{"compound": "CdLi2Si", "space_group": "F-43m, #216", "method": "PET-OMAD-S (machine-learned potential)", "B0 [GPa]": 52}
{"compound": "Au7Cu", "space_group": "I4/mmm", "method": "SevenNet-l3i5 (machine-learned potential)", "B0 [GPa]": 137}
{"compound": "In5La4O13", "space_group": "Pbam, #55", "method": "PBEsol", "B0 [GPa]": 144}
{"compound": "MnP-type PdGe", "space_group": "Pnma", "method": "PBEsol", "B0 [GPa]": 145}
{"compound": "GaTiH6", "space_group": "R-3m, #166", "method": "PBEsol", "B0 [GPa]": 110}
{"compound": "NiFe7", "space_group": "P2/m, #10", "method": "MACE-MPA-0 (machine-learned potential)", "B0 [GPa]": 193}
{"compound": "GaHf2C", "space_group": "R3m, #160", "method": "PET-OMAD-S (machine-learned potential)", "B0 [GPa]": 130}
{"compound": "In6BSb7", "space_group": "R3", "method": "SevenNet-0+D3(BJ) (machine-learned potential)", "B0 [GPa]": 41}
{"compound": "AgRbSiF6", "space_group": "P312, #149", "method": "LDA", "B0 [GPa]": 35}
{"compound": "Nb5Ni2", "space_group": "I4/mmm", "system": "on the lattice of Nb5Pd2", "method": "MACE-MPA-0 (machine-learned potential)", "B0 [GPa]": 123}
{"compound": "Ti2SiSbTe2", "space_group": "P-4m2, #115", "system": "cell parameters taken from Ti2SiAsTe2", "method": "HSE06+D3(BJ)", "B0 [GPa]": 81}
{"compound": "InW3", "space_group": "P4/mmm, #123", "method": "r2SCAN", "B0 [GPa]": 204}
{"compound": "Zn5Ag", "space_group": "F-43m, #216", "method": "HSE06", "B0 [GPa]": 78}
{"compound": "TiNi4In3", "space_group": "I4/mmm", "method": "MACE-MPA-0 (machine-learned potential)", "B0 [GPa]": 124}
{"compound": "SrCrO2", "space_group": "P4/mmm", "system": "on the lattice of SrCuO2", "method": "PET-OMat-S (machine-learned potential)", "B0 [GPa]": 127}
{"compound": "Yb4SiSe3", "space_group": "I4/mmm, #139", "method": "PET-OMat-S (machine-learned potential)", "B0 [GPa]": 79}